First-principles data

* Al<sub>2</sub>ZnGeN<sub>4</sub> (#121): strained cells' levels (r2SCAN, without spin-orbit coupling) electron deformation potential 6.0 eV
* ordered BeTe<sub>0.75</sub>Se<sub>0.25</sub> (#115): strained cells' levels (r2SCAN, without spin-orbit coupling) electron deformation potential 1.9 eV